Task: estimate the r2SCAN+rVV10 result for the etch step (*Si)2(*SiCl)Si• + HBr(g) → (*Si)2(*SiCl)SiBr + H(g) (the dangling bond taking Br from HBr) on Si(100)-(2×1), with one Cl on each dimer atom (1.18 nm² cell).
Answer: length of the new Si-Br bond in the product 2.22 Å

Task: estimate the r2SCAN on HSE06 geometries result for Fe_Al in sapphire (Al₂O₃) (charge -1, spin 2, about C1 symmetry, nucleus: Fe with 6 O at 1.95 to 2.16 Å, part of the defect and with the most spin) (remark: transition-metal guests' couplings missed their lab check; the orbital term is left out, and may be large).
Answer: isotropic ⁵⁷Fe hyperfine coupling a -16.9 MHz and axial ⁵⁷Fe hyperfine coupling b (A∥ = a + 2b) 5.44 MHz